{"formula": "CoNiF2Br2", "sg": "Pm", "xc": "PET-OMat-S (machine-learned potential)", "remark": "doubtful: it includes the strain energy of another functional's geometry", "ΔH_mix relative to CoFBr (P21/m) and NiFBr (P21/m) [meV per atom]": -0.433}